First-principles data

Formula & Case & Theory & Remark & Result \\
\hline
clean W(110) surface & reaction [C2H6N]* + HfCl4 → Cl* + [C2H6N]HfCl3 at a full inhibitor layer of bis(dimethylamino)dimethylsilane (bound by SiMe2(NMe2)2 → SiC4H12N* + C2H6N*; 1.3 per nm²), 1.48 nm² cell & r2SCAN+rVV10 & - & r‡(Hf–N) for the reacting atoms 2.05 Å; r‡(Hf–Cl) for the reacting atoms 2.95 Å; r‡(Cl–W) for the reacting atoms 3.39 Å; r‡(N–W) for the reacting atoms 3.26 Å \\
clean Cu(111) surface & reaction Hf(NMe2)4 → Hf(NMe2)3* + NMe2* (Hf(NMe2)4 = tetrakis(dimethylamido)hafnium) at a full inhibitor layer of iodoethane (bound by EtI → C2H5* + I*; 2.7 per nm²), 1.48 nm² cell & r2SCAN+rVV10 & an unconfirmed saddle; the inhibitors move aside, over an unknown barrier & r‡(Hf–N) for the reacting atoms 2.97 Å; r‡(N–Cu) for the reacting atoms 2.04 Å \\